Within PBEsol, TiW₂VO₈ (space group Cm, monoclinic) (remark: doubtful: the cell and its end members may not have kept one structure) is found to have an enthalpy of mixing ΔH_mix from the Cm end members Ti₃VO₈ and W₃VO₈ of -40.19 meV/atom.
Ti₂WVO₈ (space group Cm, monoclinic) was studied in r2SCAN (remark: doubtful: it includes the strain energy of another functional's geometry), where its enthalpy of mixing ΔH_mix from the Cm end members Ti₃VO₈ and W₃VO₈ equals -57.20 meV/atom.